First-principles data

Ca4Ag3AuSb4 (Imm2)
functional: r²SCAN+SOC
energy of formation: -0.82 eV per atom

tetragonal YCdCu (I4mm)
functional: r²SCAN
energy of formation: -0.18 eV per atom